Computed values

Within PBEsol+SOC, CoPd7 (Fm-3m) is found to have an electronic DOS in a window of about ±0.2 eV centered on the Fermi energy of 1.705 states/eV per atom, a highest spin magnetic moment among all atomic sites of 2.111 μB and a magnitude of the largest atomic orbital magnetic moment of 0.149 μB.

Within WC, WC-type CV is found to have an electronic DOS in a window of about ±0.2 eV centered on the Fermi energy of 0.820 states/eV per atom, a Fermi velocity averaged over the Fermi surface of 2.639 10⁵ m/s, a spin polarisation near the Fermi level of -13.32 % and a highest spin magnetic moment among all atomic sites of 0.400 μB.

Within r2SCAN+rVV10, Mo2Se2SnTe4 (P3m1) is found to have an electronic DOS in a window of about ±0.2 eV centered on the Fermi energy of 0.118 states/eV per atom.

Fe2OSc4 (I4/mmm) (lattice fixed to that of Sc4Ga2O) was studied in GGA-PBEsol, where its electronic DOS in a window of about ±0.2 eV centered on the Fermi energy equals 1.208 states/eV per atom, its spin polarisation near the Fermi level equals -50.35 % and its highest spin magnetic moment among all atomic sites equals 1.944 μB.